Calculated properties

At the TASK on r2SCAN geometries level, AlSb:Se (F-43m, [Se] = 1.1×10²¹ cm⁻³, 6.25% of the Sb sublattice) (ordered neutral dopants, r2SCAN+rVV10 lattice parameters of the pristine host, spin-orbit coupling neglected) (remark: not checked against measurements) shows a calculated host bandgap before doping of 2.083 eV.